With r2SCAN, we obtain for a suspended 0.43 nm diameter [111]-oriented nanowire of HfN (hafnium mononitride) (Fm3̄m, No. 225) (10 atoms per unit cell, composition Hf₅N₅) (remark: magnetic here, unlike the bulk, perhaps spuriously; not relaxed again in its lowest spin state; another spin state competes; a lower magnetic state may have been missed) a maximum atomic magnetic moment of 0.24 Bohr magnetons, a minimum local magnetic moment (negative if antiparallel to the largest) of -0.03 Bohr magnetons and a sum of local magnetic moments per 10-atom cell of 0.63 Bohr magnetons.